DFT results

Measurements on SiSe2 (phase not stated) find a band gap of 2.4 eV. According to DFT-HSE06, orthorhombic SiSe2 (Ibam, orthorhombic) has a theoretical energy gap of 2.42 eV.
At the r2SCAN+rVV10 level, CdAg2SiTe3S (Cm, monoclinic) shows a mass density of 5.64 g/cm³, an energy relative to the most stable decomposition products of 63 meV atom⁻¹ and an E_coh per atom of 3.14 eV atom⁻¹.